Relaxed structures from a DFT study of an ordered alloy with Si on 1 of 16 W sites in W (Im-3m); neutral W15Si cell of symmetry Pm-3m, in tension along [100]

They can include metastable forms, forms that only their symmetry keeps from distorting, and reference structures, such as a clean host or a free molecule. Many lattices were held, and may come from another functional.

The crystal with its guest (W15Si), relaxed in r2SCAN with the lattice free:
{"group": "Pm-3m", "cell": {"a": 6.303}, "sites": [["Si", "1a", 0, 0, 0], ["W", "1b", 0.5, 0.5, 0.5], ["W", "3c", 0, 0.5, 0.5], ["W", "3d", 0, 0, 0.5], ["W", "8g", 0.2499, 0.2499, 0.2499]]}

The crystal with its guest (W15Si), relaxed in r2SCAN with its tensile strain held at 1% and its other strains free:
{"group": "P4/mmm", "cell": {"a": 6.284, "c": 6.366}, "sites": [["Si", "1a", 0, 0, 0], ["W", "1b", 0, 0, 0.5], ["W", "1c", 0.5, 0.5, 0], ["W", "1d", 0.5, 0.5, 0.5], ["W", "2e", 0, 0.5, 0.5], ["W", "2f", 0, 0.5, 0], ["W", "8r", 0.2499, 0.2499, 0.25]]}

The crystal with its guest (W15Si), relaxed in r2SCAN with its tensile strain held at 2.5% and its other strains free:
{"group": "P4/mmm", "cell": {"a": 6.257, "c": 6.46}, "sites": [["Si", "1a", 0, 0, 0], ["W", "1b", 0, 0, 0.5], ["W", "1c", 0.5, 0.5, 0], ["W", "1d", 0.5, 0.5, 0.5], ["W", "2e", 0, 0.5, 0.5], ["W", "2f", 0, 0.5, 0], ["W", "8r", 0.25, 0.25, 0.2501]]}

The crystal with its guest (W15Si), relaxed in r2SCAN with its tensile strain held at 5% and its other strains free:
{"group": "P4/mmm", "cell": {"a": 6.212, "c": 6.618}, "sites": [["Si", "1a", 0, 0, 0], ["W", "1b", 0, 0, 0.5], ["W", "1c", 0.5, 0.5, 0], ["W", "1d", 0.5, 0.5, 0.5], ["W", "2e", 0, 0.5, 0.5], ["W", "2f", 0, 0.5, 0], ["W", "8r", 0.2499, 0.2499, 0.2504]]}

The crystal with its guest (W15Si), relaxed in r2SCAN with its tensile strain held at 7.5% and its other strains free:
{"group": "P4/mmm", "cell": {"a": 6.166, "c": 6.775}, "sites": [["Si", "1a", 0, 0, 0], ["W", "1b", 0, 0, 0.5], ["W", "1c", 0.5, 0.5, 0], ["W", "1d", 0.5, 0.5, 0.5], ["W", "2e", 0, 0.5, 0.5], ["W", "2f", 0, 0.5, 0], ["W", "8r", 0.2497, 0.2497, 0.2506]]}

The crystal with its guest (W15Si), relaxed in r2SCAN with its tensile strain held at 10% and its other strains free:
{"group": "P4/mmm", "cell": {"a": 6.114, "c": 6.933}, "sites": [["Si", "1a", 0, 0, 0], ["W", "1b", 0, 0, 0.5], ["W", "1c", 0.5, 0.5, 0], ["W", "1d", 0.5, 0.5, 0.5], ["W", "2e", 0, 0.5, 0.5], ["W", "2f", 0, 0.5, 0], ["W", "8r", 0.2494, 0.2494, 0.2507]]}

The crystal with its guest (W15Si), relaxed in r2SCAN with its tensile strain held at 12.5% and its other strains free:
{"group": "P4/mmm", "cell": {"a": 6.059, "c": 7.09}, "sites": [["Si", "1a", 0, 0, 0], ["W", "1b", 0, 0, 0.5], ["W", "1c", 0.5, 0.5, 0], ["W", "1d", 0.5, 0.5, 0.5], ["W", "2e", 0, 0.5, 0.5], ["W", "2f", 0, 0.5, 0], ["W", "8r", 0.2491, 0.2491, 0.2503]]}

The crystal with its guest (W15Si), relaxed in r2SCAN with its tensile strain held at 15% and its other strains free:
{"group": "P4/mmm", "cell": {"a": 6.002, "c": 7.248}, "sites": [["Si", "1a", 0, 0, 0], ["W", "1b", 0, 0, 0.5], ["W", "1c", 0.5, 0.5, 0], ["W", "1d", 0.5, 0.5, 0.5], ["W", "2e", 0, 0.5, 0.5], ["W", "2f", 0, 0.5, 0], ["W", "8r", 0.249, 0.249, 0.2489]]}

The crystal with its guest (W15Si), relaxed in r2SCAN with its tensile strain held at 17.5% and its other strains free:
{"group": "P4/mmm", "cell": {"a": 5.939, "c": 7.406}, "sites": [["Si", "1a", 0, 0, 0], ["W", "1b", 0, 0, 0.5], ["W", "1c", 0.5, 0.5, 0], ["W", "1d", 0.5, 0.5, 0.5], ["W", "2e", 0, 0.5, 0.5], ["W", "2f", 0, 0.5, 0], ["W", "8r", 0.249, 0.249, 0.2468]]}

The crystal with its guest (W15Si), relaxed in r2SCAN with its tensile strain held at 16.25% and its other strains free:
{"group": "P4/mmm", "cell": {"a": 5.971, "c": 7.327}, "sites": [["Si", "1a", 0, 0, 0], ["W", "1b", 0, 0, 0.5], ["W", "1c", 0.5, 0.5, 0], ["W", "1d", 0.5, 0.5, 0.5], ["W", "2e", 0, 0.5, 0.5], ["W", "2f", 0, 0.5, 0], ["W", "8r", 0.249, 0.249, 0.2477]]}

The crystal with its guest (W15Si), relaxed in r2SCAN with its tensile strain held at 14.04% and its other strains free:
{"group": "P4/mmm", "cell": {"a": 6.025, "c": 7.188}, "sites": [["Si", "1a", 0, 0, 0], ["W", "1b", 0, 0, 0.5], ["W", "1c", 0.5, 0.5, 0], ["W", "1d", 0.5, 0.5, 0.5], ["W", "2e", 0, 0.5, 0.5], ["W", "2f", 0, 0.5, 0], ["W", "8r", 0.2491, 0.2491, 0.2494]]}

The crystal with its guest (W15Si), relaxed in PBEsol with the lattice free:
{"group": "Pm-3m", "cell": {"a": 6.279}, "sites": [["Si", "1a", 0, 0, 0], ["W", "1b", 0.5, 0.5, 0.5], ["W", "3c", 0, 0.5, 0.5], ["W", "3d", 0, 0, 0.5], ["W", "8g", 0.2498, 0.2498, 0.2498]]}

The crystal with its guest (W15Si), relaxed in PBEsol with its tensile strain held at 1% and its other strains free:
{"group": "P4/mmm", "cell": {"a": 6.26, "c": 6.342}, "sites": [["Si", "1a", 0, 0, 0], ["W", "1b", 0, 0, 0.5], ["W", "1c", 0.5, 0.5, 0], ["W", "1d", 0.5, 0.5, 0.5], ["W", "2e", 0, 0.5, 0.5], ["W", "2f", 0, 0.5, 0], ["W", "8r", 0.2499, 0.2499, 0.2499]]}

The crystal with its guest (W15Si), relaxed in PBEsol with its tensile strain held at 2.5% and its other strains free:
{"group": "P4/mmm", "cell": {"a": 6.232, "c": 6.436}, "sites": [["Si", "1a", 0, 0, 0], ["W", "1b", 0, 0, 0.5], ["W", "1c", 0.5, 0.5, 0], ["W", "1d", 0.5, 0.5, 0.5], ["W", "2e", 0, 0.5, 0.5], ["W", "2f", 0, 0.5, 0], ["W", "8r", 0.2499, 0.2499, 0.25]]}

The crystal with its guest (W15Si), relaxed in PBEsol with its tensile strain held at 5% and its other strains free:
{"group": "P4/mmm", "cell": {"a": 6.184, "c": 6.593}, "sites": [["Si", "1a", 0, 0, 0], ["W", "1b", 0, 0, 0.5], ["W", "1c", 0.5, 0.5, 0], ["W", "1d", 0.5, 0.5, 0.5], ["W", "2e", 0, 0.5, 0.5], ["W", "2f", 0, 0.5, 0], ["W", "8r", 0.2498, 0.2498, 0.2502]]}

The crystal with its guest (W15Si), relaxed in PBEsol with its tensile strain held at 7.5% and its other strains free:
{"group": "P4/mmm", "cell": {"a": 6.136, "c": 6.75}, "sites": [["Si", "1a", 0, 0, 0], ["W", "1b", 0, 0, 0.5], ["W", "1c", 0.5, 0.5, 0], ["W", "1d", 0.5, 0.5, 0.5], ["W", "2e", 0, 0.5, 0.5], ["W", "2f", 0, 0.5, 0], ["W", "8r", 0.2496, 0.2496, 0.2503]]}

The crystal with its guest (W15Si), relaxed in PBEsol with its tensile strain held at 10% and its other strains free:
{"group": "P4/mmm", "cell": {"a": 6.084, "c": 6.907}, "sites": [["Si", "1a", 0, 0, 0], ["W", "1b", 0, 0, 0.5], ["W", "1c", 0.5, 0.5, 0], ["W", "1d", 0.5, 0.5, 0.5], ["W", "2e", 0, 0.5, 0.5], ["W", "2f", 0, 0.5, 0], ["W", "8r", 0.2493, 0.2493, 0.2503]]}

The crystal with its guest (W15Si), relaxed in PBEsol with its tensile strain held at 15% and its other strains free:
{"group": "P4/mmm", "cell": {"a": 5.969, "c": 7.221}, "sites": [["Si", "1a", 0, 0, 0], ["W", "1b", 0, 0, 0.5], ["W", "1c", 0.5, 0.5, 0], ["W", "1d", 0.5, 0.5, 0.5], ["W", "2e", 0, 0.5, 0.5], ["W", "2f", 0, 0.5, 0], ["W", "8r", 0.2491, 0.2491, 0.2478]]}

The crystal with its guest (W15Si), relaxed in PBEsol with its tensile strain held at 17.5% and its other strains free:
{"group": "P4/mmm", "cell": {"a": 5.905, "c": 7.378}, "sites": [["Si", "1a", 0, 0, 0], ["W", "1b", 0, 0, 0.5], ["W", "1c", 0.5, 0.5, 0], ["W", "1d", 0.5, 0.5, 0.5], ["W", "2e", 0, 0.5, 0.5], ["W", "2f", 0, 0.5, 0], ["W", "8r", 0.2492, 0.2492, 0.2457]]}

The crystal with its guest (W15Si), relaxed in PBEsol with its tensile strain held at 12.5% and its other strains free:
{"group": "P4/mmm", "cell": {"a": 6.028, "c": 7.064}, "sites": [["Si", "1a", 0, 0, 0], ["W", "1b", 0, 0, 0.5], ["W", "1c", 0.5, 0.5, 0], ["W", "1d", 0.5, 0.5, 0.5], ["W", "2e", 0, 0.5, 0.5], ["W", "2f", 0, 0.5, 0], ["W", "8r", 0.2491, 0.2491, 0.2494]]}

The crystal with its guest (W15Si), relaxed in RPBE with the lattice free:
{"group": "Pm-3m", "cell": {"a": 6.362}, "sites": [["Si", "1a", 0, 0, 0], ["W", "1b", 0.5, 0.5, 0.5], ["W", "3c", 0, 0.5, 0.5], ["W", "3d", 0, 0, 0.5], ["W", "8g", 0.2498, 0.2498, 0.2498]]}

The crystal with its guest (W15Si), relaxed in RPBE with its tensile strain held at 1% and its other strains free:
{"group": "P4/mmm", "cell": {"a": 6.343, "c": 6.425}, "sites": [["Si", "1a", 0, 0, 0], ["W", "1b", 0, 0, 0.5], ["W", "1c", 0.5, 0.5, 0], ["W", "1d", 0.5, 0.5, 0.5], ["W", "2e", 0, 0.5, 0.5], ["W", "2f", 0, 0.5, 0], ["W", "8r", 0.2499, 0.2499, 0.2499]]}

The crystal with its guest (W15Si), relaxed in RPBE with its tensile strain held at 2.5% and its other strains free:
{"group": "P4/mmm", "cell": {"a": 6.314, "c": 6.521}, "sites": [["Si", "1a", 0, 0, 0], ["W", "1b", 0, 0, 0.5], ["W", "1c", 0.5, 0.5, 0], ["W", "1d", 0.5, 0.5, 0.5], ["W", "2e", 0, 0.5, 0.5], ["W", "2f", 0, 0.5, 0], ["W", "8r", 0.2499, 0.2499, 0.25]]}

The crystal with its guest (W15Si), relaxed in RPBE with its tensile strain held at 5% and its other strains free:
{"group": "P4/mmm", "cell": {"a": 6.268, "c": 6.68}, "sites": [["Si", "1a", 0, 0, 0], ["W", "1b", 0, 0, 0.5], ["W", "1c", 0.5, 0.5, 0], ["W", "1d", 0.5, 0.5, 0.5], ["W", "2e", 0, 0.5, 0.5], ["W", "2f", 0, 0.5, 0], ["W", "8r", 0.2498, 0.2498, 0.2503]]}

The crystal with its guest (W15Si), relaxed in RPBE with its tensile strain held at 7.5% and its other strains free:
{"group": "P4/mmm", "cell": {"a": 6.22, "c": 6.839}, "sites": [["Si", "1a", 0, 0, 0], ["W", "1b", 0, 0, 0.5], ["W", "1c", 0.5, 0.5, 0], ["W", "1d", 0.5, 0.5, 0.5], ["W", "2e", 0, 0.5, 0.5], ["W", "2f", 0, 0.5, 0], ["W", "8r", 0.2496, 0.2496, 0.2505]]}

The crystal with its guest (W15Si), relaxed in RPBE with its tensile strain held at 10% and its other strains free:
{"group": "P4/mmm", "cell": {"a": 6.165, "c": 6.998}, "sites": [["Si", "1a", 0, 0, 0], ["W", "1b", 0, 0, 0.5], ["W", "1c", 0.5, 0.5, 0], ["W", "1d", 0.5, 0.5, 0.5], ["W", "2e", 0, 0.5, 0.5], ["W", "2f", 0, 0.5, 0], ["W", "8r", 0.2493, 0.2493, 0.2505]]}

The crystal with its guest (W15Si), relaxed in RPBE with its tensile strain held at 12.5% and its other strains free:
{"group": "P4/mmm", "cell": {"a": 6.11, "c": 7.157}, "sites": [["Si", "1a", 0, 0, 0], ["W", "1b", 0, 0, 0.5], ["W", "1c", 0.5, 0.5, 0], ["W", "1d", 0.5, 0.5, 0.5], ["W", "2e", 0, 0.5, 0.5], ["W", "2f", 0, 0.5, 0], ["W", "8r", 0.249, 0.249, 0.2499]]}

The crystal with its guest (W15Si), relaxed in RPBE with its tensile strain held at 15% and its other strains free:
{"group": "P4/mmm", "cell": {"a": 6.052, "c": 7.316}, "sites": [["Si", "1a", 0, 0, 0], ["W", "1b", 0, 0, 0.5], ["W", "1c", 0.5, 0.5, 0], ["W", "1d", 0.5, 0.5, 0.5], ["W", "2e", 0, 0.5, 0.5], ["W", "2f", 0, 0.5, 0], ["W", "8r", 0.249, 0.249, 0.2486]]}

The crystal with its guest (W15Si), relaxed in RPBE with its tensile strain held at 17.5% and its other strains free:
{"group": "P4/mmm", "cell": {"a": 5.987, "c": 7.475}, "sites": [["Si", "1a", 0, 0, 0], ["W", "1b", 0, 0, 0.5], ["W", "1c", 0.5, 0.5, 0], ["W", "1d", 0.5, 0.5, 0.5], ["W", "2e", 0, 0.5, 0.5], ["W", "2f", 0, 0.5, 0], ["W", "8r", 0.2491, 0.2491, 0.2464]]}

The crystal with its guest (W15Si), relaxed in RPBE with its tensile strain held at 13.6% and its other strains free:
{"group": "P4/mmm", "cell": {"a": 6.085, "c": 7.227}, "sites": [["Si", "1a", 0, 0, 0], ["W", "1b", 0, 0, 0.5], ["W", "1c", 0.5, 0.5, 0], ["W", "1d", 0.5, 0.5, 0.5], ["W", "2e", 0, 0.5, 0.5], ["W", "2f", 0, 0.5, 0], ["W", "8r", 0.2491, 0.2491, 0.2493]]}
